* amorphous InGaZnO4 of low density (4.75 g/cm³), O atom (bonded to 2 In and 1 Zn at 1.87 to 2.10 Å), defect-free, quenched sample 4: HSE06 on r2SCAN geometries (remark: such values missed their lab check; a learned potential made the glass) ¹⁷O quadrupolar coupling constant C_Q 5.25 MHz